{"compound": "NaAlSe2", "space_group": "I-42d", "method": "DFT-PBEsol", "conduction-band effective mass [m0]": 0.21}
{"compound": "trigonal Sn2HfSSe5", "space_group": "P3m1", "system": "ε_[1-100] = -0.75%, uniaxial", "method": "rev-vdW-DF2", "mean atomic volume [Å³ per atom]": 25}
{"compound": "hexagonal NbKS2", "space_group": "P-6m2", "method": "PET-OMat-S (machine-learned potential)", "C44 [GPa]": 37.85, "VRH Poisson's ratio": 0.278, "longitudinal wave speed cL in a polycrystal [km s⁻¹]": 5.609, "aggregate shear-wave velocity VS [km s⁻¹]": 3.113, "Debye temperature from elastic constants [K]": 376.8}
{"compound": "AgTiSnS4", "space_group": "Imma", "system": "+2% uniaxial strain along [001]", "method": "DFT (LDA)", "computed bandgap energy [eV]": 0.0}